First-principles data

triclinic Ga₂MnSTe₃ in P1 / r2SCAN+rVV10 / largest phonon frequency in the Brillouin zone: 333 cm^-1 / highest LO phonon frequency at Γ: 333 cm^-1 / average phonon frequency ⟨ω⟩: 149 cm^-1 / Debye temperature from the mean phonon frequency: 286 K / widest gap in the phonon density of states: 48 cm^-1 / zero-point vibrational energy: 27.8 meV atom⁻¹
double perovskite Cl₆Cs₂HoNa, conduction electrons / r2SCAN+SOC / S (900 K, doping 1e+18 cm⁻³): -772 μV/K / S (900 K, doping 1e+19 cm⁻³): -573 μV/K / S (900 K, doping 1e+20 cm⁻³): -376 μV/K / S (900 K, doping 1e+21 cm⁻³): -186 μV/K
rhombohedral MnO₆Sn₂Zn in R3, at 300 K / r2SCAN+U / frequency at 50% cumulative lattice thermal conductivity for 100 nm grains: 76 cm^-1 / frequency at 90% cumulative lattice thermal conductivity for 100 nm grains: 206 cm^-1
CaBe2Ge2-type As₂CeNi₂ / r2SCAN / largest phonon frequency in the Brillouin zone: 261 cm^-1 / average phonon frequency ⟨ω⟩: 155 cm^-1 / Debye temperature from the mean phonon frequency: 297 K / widest gap in the phonon density of states: 0 cm^-1 / zero-point vibrational energy: 28.8 meV atom⁻¹ / gravimetric heat capacity at constant volume (298 K): 0.291 J/(g K)
rhombohedral Ba₂BiO₆Yb in R3̄, at 300 K / r2SCAN / phonon frequency at which cumulative κ_lat reaches 50% of the total: 85 cm^-1 / phonon frequency at which cumulative κ_lat reaches 90% of the total: 240 cm^-1
monoclinic Cl₂HgO₂Pb₂ in C2/m, conduction electrons / r2SCAN+SOC / S (900 K, doping 1e+18 cm⁻³): -674 μV/K / S (900 K, doping 1e+19 cm⁻³): -476 μV/K / S (900 K, doping 1e+20 cm⁻³): -284 μV/K / S (900 K, doping 1e+21 cm⁻³): -118 μV/K
AgAlGeSe4 in I-4, electrons / r2SCAN+SOC / (S²σ/τ)_max at T = 300 K subject to abs(S) ≥ 100 μV/K: 4.7 ×10¹⁰ W/(m K² s) / (S²σ/τ)_max at T = 600 K subject to abs(S) ≥ 100 μV/K: 21 ×10¹⁰ W/(m K² s)
Ca3Ru2O7 in Cmc21 / r2SCAN / r.m.s. amplitude of vibration of oxygen parallel to the a axis at 298 K: 0.084 Å / r.m.s. amplitude of vibration of oxygen parallel to the b axis at 298 K: 0.084 Å / √⟨u_c²⟩ of O at 298 K: 0.084 Å
triclinic SeTe in P1 / r2SCAN / temperature coefficient of the valence band edge at 300 K (fixed lattice): 0.05 meV/K / zero-point renormalization of the valence band maximum at fixed lattice parameters: 10 meV / fixed-lattice ΔE_VBM(300 K): 20 meV
tetragonal AgGa₃Sc₄ in P4/mmm / r2SCAN / Drude plasma frequency: 2.9 eV / ⟨v_F²⟩^(1/2): 0.32 ×10⁶ m/s / N(EF) for both spins: 0.62 per eV per atom / λe-ph: 0.30 / electron-phonon coupling parameter for transport: 0.38 / median phonon energy weighted by α_tr²F(ω)/ω: 9.5 meV
orthorhombic MgO₄RhZn in Imma / PBEsol+U / ωLO,max: 678 cm^-1
ABW-type AlCsO₄Si, holes / HSE06+SOC / maximum power factor divided by relaxation time at 300 K: 20 ×10¹⁰ W/(m K² s) / maximum power factor divided by relaxation time at 600 K: 26 ×10¹⁰ W/(m K² s) / maximum power factor divided by relaxation time at 900 K: 27 ×10¹⁰ W/(m K² s)
monoclinic CrO₇P₂Sr in P2₁/c / r2SCAN+U and PBEsol+U / ωLO,max: 1201 cm^-1
AuAsTeO6 in P-31c / r2SCAN (remark: has imaginary modes; without LO-TO splitting) / highest optical phonon frequency at Γ: 681 cm^-1
monoclinic BMnO₃ in C2/c / r2SCAN+U and HSE06 / ε∞: 4.40 / lattice contribution to the permittivity ε_latt: 5.33 / index of refraction (n): 2.10 / optical birefringence: 0.339 / reflectivity below the band gap: 0.126 / electronic part of the polarisability (αel): 5.81 Å³ per formula unit
monoclinic Gd₂O₁₂W₃ / r2SCAN / rms atomic displacement of gadolinium per Cartesian direction at 298 K: 0.074 Å / rms atomic displacement of tungsten per Cartesian direction at 298 K: 0.078 Å / rms atomic displacement of oxygen per Cartesian direction at 298 K: 0.101 Å